Simulation summary

Sc3MnNi2 (P4/mmm), (110) surface, 6.6 Å film; DFT-r2SCAN; density of states within about 0.2 eV of the Fermi level: 0.805 states/eV per atom; spin polarisation near the Fermi level: -16.93 %; largest spin moment on one atom: 4.077 μB
(11-20) hexagonal Ir3Ni surface (P-6m2, no. 187), 5.4 Å film; DFT-PBEsol; density of states within about 0.2 eV of the Fermi level: 1.701 states/eV per atom; spin polarisation near the Fermi level: -13.03 %; largest spin moment on one atom: 0.370 μB